Simulation summary

Within r2SCAN+rVV10, the reaction Al-O + H2O → Al-OH + H-O of one molecule with one Al-O bond in amorphous Al$_{2}$O$_{3}$ network (TS for attack on Al at one typical site: 1.79 Å bond, Al with 4 O neighbors, leaving O with 3 Al neighbors, angles to the bond 125° and 134°) (remark: a learned potential made the glass; other bonds change too; the attacked bond doesn't fully break) is found to have a Bader effective charge of the Al being attacked of 2.50 e, a partial charge (Bader) on the leaving O of -1.46 e, a Bader charge on the O atom of the molecule of -1.50 e and a Bader effective charge of the H atom that undergoes transfer of 0.56 e.

An Al atom (bonded to 3 Cl, and to O of the surface) of intact adsorbed AlCl3 on (OH + H)/Si(100)-(2×1) (one pair per dimer, all OH on one side of the row) (surface coverage 0.85 nm⁻²) was studied in r2SCAN on r2SCAN+rVV10 geometries, where its Bader charge on Al in the ground state equals 2.41 e, its net Bader charge of the core-ionized aluminum atom, core-hole charge included equals 2.65 e and its extra electrons in the adsorbate's Bader volumes with the core hole relative to the ground state (overestimate of charge transfer) equals 0.17.

Mo(C$_{6}$H$_{6}$)$_{2}$ on C$_{6}$H$_{6}$/Mo(110) at a precoverage of 1.7 C$_{6}$H$_{6}$/nm² (1.75 nm² surface supercell) was studied in RPBE//rev-vdW-DF2 (remark: the same calculation in rev-vdW-DF2 missed its lab check on clean surfaces), where its ΔE$_{ads}$ (negative for stable adsorption) equals 0.80 eV and its change in adsorption energy relative to the clean surface (positive = weaker binding) equals 0.97 eV.

Within ωB97M-V//ωB97X-D3(BJ), the reactant complex of the gas-phase reaction HfCl4 + B(OH)(OSiH3)2 → Hf(OB(OSiH3)2)Cl3 + HCl (singlet; second reactant: a molecular model of boron's hydroxyl; surface modeled: silica) (remark: not checked against measurements) is found to have a H$_{rel}$ (298 K, separated reactants as zero) of -63.6 kJ mol⁻¹.

A C atom (in C3H9Si; bonded to 3 H and Si; one of 3 alike) of the adsorbed product of the step SiMe3(NMe2) → SiMe3* + NMe2* on bare (111)-oriented copper surface (surface coverage 1.14 nm⁻²) was studied in r2SCAN+rVV10 (remark: the product may have lower forms), where its shortest C–H bond equals 1.09 Å, its C-H bond length (max) equals 1.10 Å, its interatomic distance between bonded C and Si atoms equals 1.89 Å and its height above the topmost non-hydrogen atom of the adsorbate-free surface equals 3.0 Å.

Within ωB97M-V//ωB97X-D3(BJ), the unimolecular decomposition CrO$_{2}$Br⁻ → O⁻ + CrOBr in vacuum (remark: not checked against measurements; unsure, as CCSD(T) disagrees; the double hybrid and the other functionals disagree) is found to have a reaction energy for dissociation at 0 K of 6.40 eV.

β-Ca was studied in TASK (remark: not checked against measurements; the lattice has imaginary phonons at 295 K in one or more functionals), where its resistivity–mean free path product, constant-λ approximation equals 11.8 ×10⁻¹⁶ Ω m².

oxygen interstitial (O_i) in a-In-Ga-Zn-O with In:Ga:Zn = 2:1:2 (at a site where it rests at charge 0 as a peroxide ion, with O bonded to Ga at 1.93 Å, In at 2.32 Å, In at 2.50 Å, and O bonded to Ga at 1.99 Å, Zn at 2.05 Å, Fermi level at the conduction band minimum, against ½O2) was studied in DFT-HSE06 (remark: a learned potential made the glass; not checked against measurements, and a related check on crystals missed; a single hole may be bound too weakly; one site in one model; includes a lasting rearrangement of the glass), where its formation energy in charge state -1 equals 0.67 eV.

interstitial H near the interface of HfO2/SiO2 on Si0.75Ge0.25(001) strained to Si (0.5 Å into the Si0.75Ge0.25 from interface 4, the lower (001) face of Si0.75Ge0.25 against SiO2, bonded to 1 Si at charge +1, bonded to 1 Si at charge -1) was studied in TASK (remark: one site in one model; one charge is only metastable; the same calculation in HSE06 missed its lab check), where its ε(0/-1) − E$_{VBM}$, Si$_{0.75}$Ge$_{0.25}$ equals -0.02 eV.

an isolated Ir adatom on Rh(111) under 3% biaxial compressive strain was studied in RPBE (remark: not checked against measurements; functionals disagree on its spin), where its surface migration energy by the hopping mechanism, easiest direction equals 0.205 eV.

an additional O atom in a-Ta$_{4}$N (zero-point energy omitted, average of the model structures) was studied in DFT-r2SCAN (remark: not checked against measurements; for H in metallic glasses such barriers are mostly above the measured ones; a learned potential made the glass), where its activation energy for permeation per atom relative to triplet O$_{2}$ gas equals -2.31 eV.

the elementary step SiHN(CH$_{3}$)$_{2}$* + * → N(CH$_{3}$)$_{2}$* + SiH* on Si-terminated TiSi$_{2}$(111) in the C54 phase was studied in RPBE//rev-vdW-DF2, where its barrier height from the adsorbed reactant to the transition state equals 0.87 eV.

gaseous MoOCl2⁺ (cation of: dichlorooxomolybdenum) was studied in ωB97M-V//ωB97X-D3(BJ), where its ground-state multiplicity equals 2.

Within r2SCAN+rVV10, the reaction O-H* + AlMe3 → O-AlMe2* + CH4 (first ligand exchange) on OH-terminated anatase TiO$_{2}$(001) with 4.7 terminal OH groups per nm² (surface cell area 1.28 nm²) is found to have a transition-state interatomic distance of the H–C bond made in the reaction of 1.49 Å, a transition-state interatomic distance of the Al–O bond made in the reaction of 1.88 Å, a d(O–H) at the TS (bond cleaved) of 1.15 Å, a d(Al–C) at the TS (bond cleaved) of 2.09 Å and a lower bound on the imaginary frequency of the transition state of 748 cm^-1.

Within r2SCAN+rVV10, one Fe atom on free-standing monolayer 1H-MoS2 with two neighbouring empty S columns (at the transition state for passing through) is found to have an E$_{def}$ of the sheet of 2.48 eV.

Within r2SCAN+rVV10, one H2 molecule in amorphous SiOC (9 at.% C, no H, modeled as Si$_{42}$C$_{10}$O$_{64}$) (at the bottleneck of one simulation cell, within a ring of 6 Si, 1 C and 5 O, centered 1.72 Å from the nearest atom of the unperturbed glass, shortest contact H···O 2.18 Å) (remark: the glass is a bond-switching model) is found to have a length of the activated jump of 7.5 Å, a largest net host-atom displacement for the hop across the barrier of 0.0 Å, a migration energy E$_{m}$ for that individual jump from its shallower side, computed with coarser settings of 1.12 eV and a ΔE‡ for that one hop from the deeper to the shallower site (coarser settings) of 1.13 eV.